DFT results

| formula | space group | system | theory | remark | result |
|---|---|---|---|---|---|
| SnSi11 | C222 | - | DFT-HSE06 | - | theoretical maximum gap around the Fermi energy 1.026 eV; theoretical energy gap between occupied and unoccupied states 1.026 eV |
| UFe₂Si₂(100) surface | #139 | t_film = 3.9 Å | DFT-PBEsol | - | electron work function 4.4 eV |
| Sr2Zn7Al | P-4m2 | neutral Zn vacancy (site 4 of 5), 30-atom cell, from the pure elements | PET-OMAD-S (machine-learned potential) | - | ΔE_f 1.0 eV |
| CrMoFe8Rh2 | P-4m2 | - | DFT-r2SCAN | doubtful | average volume per atom 13 Å³ per atom |
| SrMgZn2Si2 | P-3m1 | - | MACE-MPA-0 (machine-learned potential) | - | G_VRH 30.20 GPa; E_VRH 76.46 GPa; single-crystal elastic constant C11 110.2 GPa; single-crystal elastic constant C12 29.93 GPa; single-crystal elastic constant C13 37.08 GPa; single-crystal elastic constant C33 69.61 GPa |
| AlGaSn₂Te₂ | #10 | - | r²SCAN+D3(BJ) | - | E_f -0.2 eV atom⁻¹ |
| CoFCl | - | neutral chlorine-site vacancy (VCl) in a sheet, periodic cell with 36 atoms | TASK | - | total spin moment m_s of the cell 35 μ_B; maximum site-projected spin moment 2.644 μ_B |
| CoNi₄ | #87 | - | DFT-PBEsol | - | E_f 0.0 eV atom⁻¹ |
| SnNi2Se3 | P-3m1 | (0001) surface, 10.1 Å film | DFT-PBEsol | - | density of states N(E) averaged over approximately E_F ± 0.2 eV 0.627 states/eV per atom |
| CsSrSbBr₆ | #149 | - | PET-MAD-S 1.6 (machine-learned potential) | - | average volume per atom 45 Å³ per atom |
| Ti₄NbCN₄ | #139 | - | HISS | - | theoretical electronic band gap 0.0 eV |
| SnGe₃SeTe₃ | #6 | silver-on-tin substitution (AgSn), 1 in every 4 substituted | DFT-HSE06 | - | theoretical maximum gap around the Fermi energy 0.692 eV; theoretical energy gap between occupied and unoccupied states 0.000 eV |
| YNi₂B₂C(100) surface | #139 | t_film = 3.5 Å | DFT-r2SCAN | - | density of states N(E) averaged over approximately E_F ± 0.2 eV 0.524 states/eV per atom |
| TiCoAl | P63/mmc | Ga substituting for Al (site 1 of 2), 1 in 12 | DFT (LDA) | doubtful: it includes the strain energy of another functional's geometry | substitution energy E_sub 0.1 eV |
| Co₂V₂O₇ | #12 | - | MACE-MPA-0 (machine-learned potential) | - | lowest q = 0 optical phonon frequency ν_opt (minus sign if imaginary) 53.90 cm-1 |
| HfCrAlC | P-6m2 | neutral Al interstitial, 32-atom cell | DFT-r2SCAN | - | largest atomic shift in the host crystal 0.879 Å |
| GeS₂ | #122 | copper-on-germanium substitution (CuGe), 1 in every 10 substituted | mBJ | - | total spin moment m_s of the cell 1 μ_B; maximum site-projected spin moment 0.141 μ_B |
| TaCuZn₂ | - | slab cut parallel to the (110) plane, around 8 angstroms thick, outermost copper swapped out for nickel | DFT-r2SCAN | - | density of states N(E) averaged over approximately E_F ± 0.2 eV 0.509 states/eV per atom |
| AuSb(112̄0) surface | #166 | t_film = 6.1 Å | rev-vdW-DF2 | - | electron work function 4.8 eV |
| Ge3Si2C | I-4m2 | neutral Ge vacancy (next to 4 Si), 54-atom cell | optB86b-vdW | - | density of states N(E) averaged over approximately E_F ± 0.4 eV 0.124 states/eV per atom |
| UNi₂In | #225 | lanthanum-on-uranium substitution (LaU), 1 in every 8 substituted | DFT-PBEsol | - | unit-cell edge length a 6.425 Å; average distance from the impurity site to the 8 nearest atoms 2.962 Å; lattice volume change on a per-atom basis 2.272 % |
| Mg₂RhGa | #194 | - | optB88-vdW | - | density of states N(E) averaged over approximately E_F ± 0.4 eV 0.499 states/eV per atom |
| ScHfZr₆ | #38 | neutral scandium interstitial (Scᵢ), periodic cell with 32 atoms | SCAN+rVV10 | - | density of states N(E) averaged over approximately E_F ± 0.4 eV 0.997 states/eV per atom |
| ZrV₄Mo | #216 | niobium-on-vanadium substitution (Nb_V), 1 in every 16 substituted | MACE-MPA-0 (machine-learned potential) | - | substitution energy E_sub 0.6 eV |